Calculated properties

r2SCAN predicts that InAl2P3 [#119] (+2% equibiaxial strain in (001)) has a strain perpendicular to the (001) plane of -2.107 %.
LDA (VWN) predicts that Mo2S2SeTe [#8] (remark: doubtful) has an effective mass of electrons of 0.62 m_e.